Simulation summary

[r²SCAN shifted to the HSE06 gap] monoclinic Na2 O6 Pb1 Sr3 (C2/m, No. 12): onset of direct absorption at 1 per μm = 3.03 eV, theoretical onset above band gap = 0.15 eV, onset of direct absorption at 10 per μm = 3.46 eV, direct absorption at 589 nm = 0.00 per μm, efficiency of an ideal solar cell 0.5 μm thick by direct absorption = 4.0 %
[r²SCAN+rVV10 shifted to the HSE06 gap] monoclinic Cl6 Cs2 H1 Sb1 (Cm, No. 8): onset of direct absorption at 1 per μm = 4.23 eV, theoretical onset above band gap = 0.32 eV, onset of direct absorption at 10 per μm = 4.33 eV, direct absorption at 589 nm = 0.00 per μm, efficiency of an ideal solar cell 0.5 μm thick by direct absorption = 0.0 %